A neutral Se vacancy (VSe) in LaY3Se4 (P63/mmc) was studied in r²SCAN+rVV10, where its vacancy-induced Δμ_tot equals 0.00 μB.

Within r²SCAN, Na3SrNb4O12 (Im-3) is found to have a formation energy from the elements of -2.86 eV atom⁻¹.

Within r²SCAN, La2W2O9(111) (Pbcn) is found to have a surface formation energy of 0.85 J/m^2.

Within r²SCAN+U, BaMnO2 (P3121) is found to have a B_0 of 74 GPa.

The (101) surface of CaZrN2 (I41/amd) was studied in r²SCAN, where its surface formation energy equals 1.10 J/m^2.

Within r²SCAN, δ-Ni2Al3(0001) (without spin polarization) is found to have a vacuum work function of 4.39 eV.

Within r²SCAN, FePt2Zn (I4/mmm) is found to have a net magnetization of 0.99 μB/atom.

Li6WO6(10-11) (R-3) was studied in PBEsol, where its surface formation energy equals 0.53 J/m^2.

Within r²SCAN, LaPdZn (Pnma) is found to have a net magnetization of 0.00 μB/atom.

Within r²SCAN+rVV10, CsPa3O2N4 (C2/c) is found to have a D_calc of 8.50 g/cm3 and an atomisation energy per atom of 6.98 eV atom⁻¹.

Hg2Ni3O8 (C2/m) was studied in r²SCAN+U, where its shear modulus of elasticity equals 47 GPa and its Young's modulus equals 129 GPa.

Lu3Sc2N4 (R-3m) (without spin polarization) was studied in r²SCAN, where its B_0 equals 144 GPa.